DFT results

Si3N4 on (001) silicon, N vacancy with added 2 F (charge +1; 0.2 Å into the Si from the interface; nearest its centre are F at 1.2 Å, F at 1.3 Å and Si at 2.3 Å) in a stack | PBEsol on HSE06 geometries (remark: atoms' shifts narrowly missed their lab check; one small model of the interface) | initial-state Si 2p binding-energy shift caused by the defect (one atom 2.3 Å from the defect's centre) 0.80 eV | initial-state Si 2p binding-energy shift caused by the defect (mean over 2 atoms 2.4 Å from the defect's centre) 0.43 eV | initial-state N 1s binding-energy shift caused by the defect (one atom 2.8 Å from the defect's centre) 0.44 eV | initial-state N 1s binding-energy shift caused by the defect (mean over 2 atoms 3.0 Å from the defect's centre) 0.40 eV | initial-state N 1s binding-energy shift caused by the defect (one atom 3.1 Å from the defect's centre) 0.58 eV | initial-state Si 2p binding-energy shift caused by the defect (one atom 3.2 Å from the defect's centre) 0.62 eV
SiO2-covered Si3N4, interstitial O (charge -2; 2.6 Å into the amorphous Si3N4 from the interface; nearest its centre are O at 0.0 Å, Si at 1.6 Å and Si at 1.8 Å) in a stack | PBEsol on HSE06 geometries (remark: atoms' shifts narrowly missed their lab check; one small model of the interface) | initial-state Si 2p binding-energy shift caused by the defect (one atom 1.6 Å from the defect's centre) -1.64 eV | initial-state Si 2p binding-energy shift caused by the defect (one atom 1.8 Å from the defect's centre) -0.84 eV | initial-state N 1s binding-energy shift caused by the defect (one atom 2.5 Å from the defect's centre, the lower in value of 2 sorts there) -2.21 eV | initial-state N 1s binding-energy shift caused by the defect (one atom 2.5 Å from the defect's centre, the higher in value of 2 sorts there) -1.27 eV | initial-state N 1s binding-energy shift caused by the defect (one atom 2.6 Å from the defect's centre) -1.26 eV | initial-state N 1s binding-energy shift caused by the defect (one atom 2.8 Å from the defect's centre, the lower in value of 2 sorts there) -1.05 eV
SiO2 on (001) silicon, regular Si-Si bond with added 2 H (charge 0; 1.2 Å into the amorphous SiO2 from the interface; nearest its centre are Si at 1.2 Å, H at 1.3 Å and O at 1.5 Å) in a stack | PBEsol on HSE06 geometries (remark: atoms' shifts narrowly missed their lab check; one small model of the interface) | initial-state Si 2p binding-energy shift caused by the defect (one atom 3.2 Å from the defect's centre) 0.03 eV | initial-state O 1s binding-energy shift caused by the defect (one atom 3.2 Å from the defect's centre) -0.01 eV | initial-state Si 2p binding-energy shift caused by the defect (one atom 3.5 Å from the defect's centre) -0.03 eV | initial-state O 1s binding-energy shift caused by the defect (one atom 3.5 Å from the defect's centre) -0.15 eV | initial-state Si 2p binding-energy shift caused by the defect (one atom 3.7 Å from the defect's centre) 0.08 eV | initial-state O 1s binding-energy shift caused by the defect (one atom 3.7 Å from the defect's centre) 0.11 eV